* triclinic C$_5$H$_6$N$_2$S$_5$ (No. 2): LDA harmonic mean of the directional hole effective masses 3.293 m0
* tetragonal ScGa$_2$Al$_2$ (No. 139): r²SCAN (remark: doubtful: two programs disagree under PBEsol) average nearest-neighbor distance 2.584 Å, a-axis lattice constant 4.004 Å, c-axis length 11.12 Å, mean distance d$_{avg}$ of the 16 nearest atoms from the Sc site 3.247 Å
* tetragonal Pb$_3$Zn$_3$S$_2$Te$_4$ (No. 99): PET-OMat-S (machine-learned potential) enthalpy of formation -0.24 eV atom⁻¹
* tetragonal CaCdO$_2$ (No. 129): SOGGA cell volume per atom 13.2 Å^3/atom
* rhombohedral Ga$_3$Al$_4$P$_6$As (No. 160), (0001)-plane biaxial strain: +3.6%, cell clamped out of plane: GW (G₀W₀@r2SCAN) calculated bandgap energy 2.07 eV
* tetragonal AgPbTeF (No. 129): PBEsol enthalpy of formation -0.97 eV atom⁻¹
* hexagonal CoCu$_7$ (No. 187): SevenNet-l3i5 (machine-learned potential) G$_{Hill}$ 51.99 GPa, VRH Young's modulus 142.6 GPa, elastic stiffness constant C$_{11}$ 257.5 GPa, elastic stiffness constant C$_{12}$ 169.6 GPa, elastic stiffness constant C$_{13}$ 128.7 GPa, elastic stiffness constant C$_{33}$ 296.2 GPa
* TaNb3AsP3 (Cm): optB88-vdW calculated bandgap energy 0.00 eV